DFT results

Crystal & Space group & Functional & Result & measured \\
\hline
Cs$_{5}$BiO & Immm, No. 71 & r2SCAN shifted to the HSE06 gap with spin–orbit coupling & n$_{a}$(589 nm) 2.68; refractive index n$_{b}$ at 589 nm 2.89; index of refraction for c-polarized light (589 nm) 3.26 & - \\
Li2Ni3GaO8 & C2/m & r2SCAN+U shifted to the HSE06 gap & principal refractive index at 589 nm (21° from a) 2.55; n(589 nm) at 55° from c 2.75; refractive index n$_{b}$ at 589 nm 2.79 & - \\
Sr2MnNpO6 & P21/c & r2SCAN+U shifted to the HSE06 gap & principal refractive index at 589 nm (25° from a) 2.57; n(589 nm) at 60° from c 2.59; refractive index n$_{b}$ at 589 nm 2.59 & - \\
La3YS6 & R-3 & r2SCAN+rVV10 shifted to the HSE06 gap & ordinary index n$_{o}$ at 589 nm (E ⊥ c) 2.43; index of refraction for c-polarized light (589 nm) 2.39 & - \\
MnCr$_{2}$SnO$_{6}$ & R3, No. 146 & r2SCAN+U shifted to the HSE06 gap & ordinary index n$_{o}$ at 589 nm (E ⊥ c) 2.23; index of refraction for c-polarized light (589 nm) 2.21 & - \\
V$_{4}$O$_{3}$F$_{5}$ & Cm, No. 8 & r2SCAN+U shifted to the HSE06 gap & refractive index (589 nm, nearly ⊥ ab plane) 0.54; refractive index n$_{b}$ at 589 nm 1.70; principal refractive index at 589 nm (10° from a) 2.67 & - \\
rubidium hexafluorouranate(IV) & Cmcm, No. 63 & r2SCAN+U shifted to the HSE06 gap & n$_{a}$(589 nm) 1.53; refractive index n$_{b}$ at 589 nm 1.53; index of refraction for c-polarized light (589 nm) 1.52 & Rb2UF6 (phase not stated): refractive index 1.487 (greatest principal value) \\
RbNpSn$_{2}$Br$_{8}$ & P2/m, No. 10 & r2SCAN+rVV10 shifted to the HSE06 gap & n(589 nm) at 34° from c 2.05; refractive index n$_{b}$ at 589 nm 2.08; principal refractive index at 589 nm (35° from a) 2.15 & - \\
C$_{36}$H$_{30}$As$_{2}$N$_{2}$O$_{4}$Pd & P$\bar{1}$, No. 2 & r2SCAN+rVV10 shifted to the HSE06 gap & n(589 nm) at 49° from the b axis 1.84; principal refractive index at 589 nm (42° from a) 1.94; n(589 nm) at 50° from c 1.98 & - \\
Sr$_{2}$CrPaS$_{6}$ & P2$_{1}$/c, No. 14 & r2SCAN shifted to the HSE06 gap & principal refractive index at 589 nm (14° from a) 2.92; n(589 nm) at 49° from c 2.96; refractive index n$_{b}$ at 589 nm 2.97 & - \\
CaLaAuTe$_{3}$ & Cmcm, No. 63 & r2SCAN+rVV10 shifted to the HSE06 gap & n$_{a}$(589 nm) 3.70; refractive index n$_{b}$ at 589 nm 3.75; index of refraction for c-polarized light (589 nm) 3.66 & - \\
Zr-umbite (K$_{2}$ZrSi$_{3}$O$_{9}$·H$_{2}$O) & - & r2SCAN shifted to the HSE06 gap & n$_{a}$(589 nm) 1.59; refractive index n$_{b}$ at 589 nm 1.61; index of refraction for c-polarized light (589 nm) 1.60 & refractive index 1.619 (umbite, single crystal, at 589 nm, greatest principal value), refractive index 1.596 (umbite, single crystal, at 589 nm, least principal value) \\